{"compound": "Sc5Hf5Ge6", "space_group": "Amm2", "method": "r2SCAN", "minimum hafnium–germanium bond distance d_min [angstrom]": 2.70, "minimum scandium–germanium bond distance d_min [angstrom]": 2.70, "nearest-neighbour Sc–Sc distance [angstrom]": 2.81}
{"compound": "VRhH", "space_group": "P4/mmm", "method": "r2SCAN", "minimum rhodium–hydrogen bond distance d_min [angstrom]": 1.90, "minimum vanadium–hydrogen bond distance d_min [angstrom]": 1.95}
{"compound": "TaNb₁₄Ga", "space_group": "P4/mmm, tetragonal", "method": "r2SCAN", "nearest-neighbour Nb–Nb distance [angstrom]": 2.83, "minimum tantalum–niobium bond distance d_min [angstrom]": 2.85, "minimum niobium–gallium bond distance d_min [angstrom]": 2.88}
{"compound": "CaZr₂F₁₁", "space_group": "Ibam, orthorhombic", "method": "r2SCAN", "minimum zirconium–fluorine bond distance d_min [angstrom]": 2.01, "minimum calcium–fluorine bond distance d_min [angstrom]": 2.35}
{"compound": "HfZrTi₂As₂", "space_group": "I4mm, tetragonal", "method": "r2SCAN", "nearest-neighbour Ti–Ti distance [angstrom]": 2.66, "minimum titanium–arsenic bond distance d_min [angstrom]": 2.69, "minimum hafnium–arsenic bond distance d_min [angstrom]": 2.76, "minimum zirconium–arsenic bond distance d_min [angstrom]": 2.76}
{"compound": "CaMgCl4", "space_group": "P2/m", "method": "r2SCAN+rVV10", "minimum magnesium–chlorine bond distance d_min [angstrom]": 2.51, "minimum calcium–chlorine bond distance d_min [angstrom]": 2.70}
{"compound": "Pt₃AuO₆", "space_group": "Cmmm, orthorhombic", "method": "r2SCAN", "minimum platinum–oxygen bond distance d_min [angstrom]": 1.99, "minimum gold–oxygen bond distance d_min [angstrom]": 2.29}
{"compound": "Y₃CuS", "space_group": "Pnma, orthorhombic", "method": "r2SCAN", "minimum yttrium–sulfur bond distance d_min [angstrom]": 2.72, "minimum yttrium–copper bond distance d_min [angstrom]": 2.86}